Calculated properties

gas-phase reaction BHCl2 → BCl2 + H; a collision-limit estimate on ωB97M(2)//PBE0-D3(BJ) (remark: not checked against measurements); log10 of the upper limit to the high-pressure-limit rate constant (s⁻¹) at 200 °C -31.9; log10 of the upper limit to the high-pressure-limit rate constant (s⁻¹) at 300 °C -23.4; log10 of the upper limit to the high-pressure-limit rate constant (s⁻¹) at 400 °C -17.4
the gas-phase reaction [Pb(OMe)2]2 → 2 Pb(OMe)2; a collision-limit estimate on ωB97M-V//PBE0-D3(BJ) (remark: not checked against measurements); log10 of the upper limit to the high-pressure-limit rate constant (s⁻¹) at 200 °C -0.1; log10 of the upper limit to the high-pressure-limit rate constant (s⁻¹) at 300 °C 3.3; log10 of the upper limit to the high-pressure-limit rate constant (s⁻¹) at 400 °C 5.7
gas-phase reaction ZnCl2(NHMe2) → ZnCl2 + HNMe2; a collision-limit estimate on r2SCAN-D4//PBE0-D3(BJ) (remark: not checked against measurements); log10 of the upper limit to the high-pressure-limit rate constant (s⁻¹) at 200 °C 5.6; log10 of the upper limit to the high-pressure-limit rate constant (s⁻¹) at 300 °C 7.6; log10 of the upper limit to the high-pressure-limit rate constant (s⁻¹) at 400 °C 9.0
gas-phase reaction Zr(CF3)(OMe)3 → Zr(OMe)3 + CF3; a collision-limit estimate on ωB97M-V//PBE0-D3(BJ) (remark: not checked against measurements); log10 of the upper limit to the high-pressure-limit rate constant (s⁻¹) at 200 °C -15.6; log10 of the upper limit to the high-pressure-limit rate constant (s⁻¹) at 300 °C -9.4; log10 of the upper limit to the high-pressure-limit rate constant (s⁻¹) at 400 °C -5.1
gas-phase reaction Sn(dmp)2 → Sn(dmp) + dmp, dmp: 3-dimethylaminopropyl; a collision-limit estimate on ωB97M-V//PBE0-D3(BJ) (remark: not checked against measurements); log10 of the upper limit to the high-pressure-limit rate constant (s⁻¹) at 200 °C -8.0; log10 of the upper limit to the high-pressure-limit rate constant (s⁻¹) at 300 °C -2.8; log10 of the upper limit to the high-pressure-limit rate constant (s⁻¹) at 400 °C 0.8
gas-phase reaction HfF4(C2H4) → HfF4 + C2H4; a collision-limit estimate on CCSD(T)//PBE0-D3(BJ) (remark: not checked against measurements); log10 of the upper limit to the high-pressure-limit rate constant (s⁻¹) at 200 °C 13.0
the gas-phase reaction PCl2(OH) → PCl2 + OH; a collision-limit estimate on PBE0-D3(BJ) (remark: not checked against measurements); log10 of the upper limit to the high-pressure-limit rate constant (s⁻¹) at 200 °C -25.0; log10 of the upper limit to the high-pressure-limit rate constant (s⁻¹) at 300 °C -17.5; log10 of the upper limit to the high-pressure-limit rate constant (s⁻¹) at 400 °C -12.3
gas-phase reaction BMe2(OPh) → BMe2 + OPh; a collision-limit estimate on r2SCAN-D4//PBE0-D3(BJ) (remark: not checked against measurements); log10 of the upper limit to the high-pressure-limit rate constant (s⁻¹) at 200 °C -31.2; log10 of the upper limit to the high-pressure-limit rate constant (s⁻¹) at 300 °C -22.3; log10 of the upper limit to the high-pressure-limit rate constant (s⁻¹) at 400 °C -16.0
gas-phase reaction HfCl3(OiPr) → HfCl2(OiPr) + Cl; a collision-limit estimate on r2SCAN-D4//PBE0-D3(BJ) (remark: not checked against measurements); log10 of the upper limit to the high-pressure-limit rate constant (s⁻¹) at 200 °C -39.5; log10 of the upper limit to the high-pressure-limit rate constant (s⁻¹) at 300 °C -29.7; log10 of the upper limit to the high-pressure-limit rate constant (s⁻¹) at 400 °C -22.8
gas-phase reaction BHI2 → BI2 + H; a collision-limit estimate on r2SCAN-D4//PBE0-D3(BJ) (remark: not checked against measurements); log10 of the upper limit to the high-pressure-limit rate constant (s⁻¹) at 200 °C -27.4; log10 of the upper limit to the high-pressure-limit rate constant (s⁻¹) at 300 °C -19.7; log10 of the upper limit to the high-pressure-limit rate constant (s⁻¹) at 400 °C -14.3
gas-phase reaction BH2(OiPr) → BH(OiPr) + H; a collision-limit estimate on r2SCAN-D4//PBE0-D3(BJ) (remark: not checked against measurements); log10 of the upper limit to the high-pressure-limit rate constant (s⁻¹) at 200 °C -28.8; log10 of the upper limit to the high-pressure-limit rate constant (s⁻¹) at 300 °C -20.8; log10 of the upper limit to the high-pressure-limit rate constant (s⁻¹) at 400 °C -15.2
gas-phase reaction SnMe3(NCO) → SnMe3 + NCO; a collision-limit estimate on CCSD(T)//PBE0-D3(BJ) (remark: not checked against measurements); log10 of the upper limit to the high-pressure-limit rate constant (s⁻¹) at 200 °C -27.4; log10 of the upper limit to the high-pressure-limit rate constant (s⁻¹) at 300 °C -19.5; log10 of the upper limit to the high-pressure-limit rate constant (s⁻¹) at 400 °C -14.0
gas-phase reaction TiEt(NMe2)3 → TiEt(NMe2)2 + NMe2; a collision-limit estimate on ωB97M(2)//PBE0-D3(BJ) (remark: not checked against measurements); log10 of the upper limit to the high-pressure-limit rate constant (s⁻¹) at 200 °C -18.8; log10 of the upper limit to the high-pressure-limit rate constant (s⁻¹) at 300 °C -12.0; log10 of the upper limit to the high-pressure-limit rate constant (s⁻¹) at 400 °C -7.2
gas-phase reaction Ta(NtBu)Cl3 → Ta(NtBu)Cl2 + Cl; a collision-limit estimate on ωB97M-V//PBE0-D3(BJ) (remark: not checked against measurements); log10 of the upper limit to the high-pressure-limit rate constant (s⁻¹) at 200 °C -33.9; log10 of the upper limit to the high-pressure-limit rate constant (s⁻¹) at 300 °C -24.8; log10 of the upper limit to the high-pressure-limit rate constant (s⁻¹) at 400 °C -18.4
the gas-phase reaction [GaH2(OEt)]2 → 2 GaH2(OEt); a collision-limit estimate on ωB97M-V//PBE0-D3(BJ) (remark: not checked against measurements); log10 of the upper limit to the high-pressure-limit rate constant (s⁻¹) at 200 °C -0.9; log10 of the upper limit to the high-pressure-limit rate constant (s⁻¹) at 300 °C 2.7; log10 of the upper limit to the high-pressure-limit rate constant (s⁻¹) at 400 °C 5.3
gas-phase reaction GaBr → Ga + Br; a collision-limit estimate on CCSD(T)//PBE0-D3(BJ) (remark: not checked against measurements); log10 of the upper limit to the high-pressure-limit rate constant (s⁻¹) at 200 °C -29.5; log10 of the upper limit to the high-pressure-limit rate constant (s⁻¹) at 300 °C -21.8; log10 of the upper limit to the high-pressure-limit rate constant (s⁻¹) at 400 °C -16.3
gas-phase reaction TeMe(OiPr) → TeMe + OiPr; a collision-limit estimate on r2SCAN-D4//PBE0-D3(BJ) (remark: not checked against measurements; spin-orbit coupling is treated only roughly); log10 of the upper limit to the high-pressure-limit rate constant (s⁻¹) at 200 °C -3.6; log10 of the upper limit to the high-pressure-limit rate constant (s⁻¹) at 300 °C 0.3; log10 of the upper limit to the high-pressure-limit rate constant (s⁻¹) at 400 °C 3.0
the gas-phase reaction Fe(hfac)3 → Fe(hfac)2 + hfac, hfac: hexafluoroacetylacetonato; a collision-limit estimate on ωB97M-V//PBE0-D3(BJ) (remark: not checked against measurements; a ground state's spin is unsure); log10 of the upper limit to the high-pressure-limit rate constant (s⁻¹) at 200 °C -3.1; log10 of the upper limit to the high-pressure-limit rate constant (s⁻¹) at 300 °C 1.2; log10 of the upper limit to the high-pressure-limit rate constant (s⁻¹) at 400 °C 4.1
the gas-phase reaction SnH3(NCO) → SnH3 + NCO; a collision-limit estimate on ωB97M-V//PBE0-D3(BJ) (remark: not checked against measurements); log10 of the upper limit to the high-pressure-limit rate constant (s⁻¹) at 200 °C -24.2; log10 of the upper limit to the high-pressure-limit rate constant (s⁻¹) at 300 °C -16.9; log10 of the upper limit to the high-pressure-limit rate constant (s⁻¹) at 400 °C -11.8
gas-phase reaction Ge(NH2)2 → Ge(NH2) + NH2; a collision-limit estimate on PBE0-D3(BJ) (remark: not checked against measurements); log10 of the upper limit to the high-pressure-limit rate constant (s⁻¹) at 200 °C -20.2; log10 of the upper limit to the high-pressure-limit rate constant (s⁻¹) at 300 °C -13.6; log10 of the upper limit to the high-pressure-limit rate constant (s⁻¹) at 400 °C -9.0
the gas-phase reaction HfCl3(OPh) → HfCl3 + OPh; a collision-limit estimate on r2SCAN-D4//PBE0-D3(BJ) (remark: not checked against measurements); log10 of the upper limit to the high-pressure-limit rate constant (s⁻¹) at 200 °C -28.3; log10 of the upper limit to the high-pressure-limit rate constant (s⁻¹) at 300 °C -20.1; log10 of the upper limit to the high-pressure-limit rate constant (s⁻¹) at 400 °C -14.4
gas-phase reaction W(CO)5(NMe3) → W(CO)5 + NMe3; a collision-limit estimate on r2SCAN-D4//PBE0-D3(BJ) (remark: not checked against measurements); log10 of the upper limit to the high-pressure-limit rate constant (s⁻¹) at 200 °C 3.5; log10 of the upper limit to the high-pressure-limit rate constant (s⁻¹) at 300 °C 6.3; log10 of the upper limit to the high-pressure-limit rate constant (s⁻¹) at 400 °C 8.3
gas-phase reaction TiBr(OMe)3 → Ti(OMe)3 + Br; a collision-limit estimate on ωB97M(2)//PBE0-D3(BJ) (remark: not checked against measurements); log10 of the upper limit to the high-pressure-limit rate constant (s⁻¹) at 200 °C -20.9; log10 of the upper limit to the high-pressure-limit rate constant (s⁻¹) at 300 °C -13.9; log10 of the upper limit to the high-pressure-limit rate constant (s⁻¹) at 400 °C -9.1
gas-phase reaction AlCl2(NH2) → AlCl(NH2) + Cl; a collision-limit estimate on r2SCAN-D4//PBE0-D3(BJ) (remark: not checked against measurements); log10 of the upper limit to the high-pressure-limit rate constant (s⁻¹) at 200 °C -36.6; log10 of the upper limit to the high-pressure-limit rate constant (s⁻¹) at 300 °C -27.3; log10 of the upper limit to the high-pressure-limit rate constant (s⁻¹) at 400 °C -20.7